First-principles data

Task: estimate the r2SCAN and r2SCAN+rVV10 result for CuCd2GaTe4 [I-42m].
Answer: high-frequency dielectric constant 9.47, ionic part of the relative permittivity 2.58, index of refraction (n) 3.08, birefringence 0.032, sub-bandgap reflectance 0.260 and electronic polarisability 43.1 Å³ per formula unit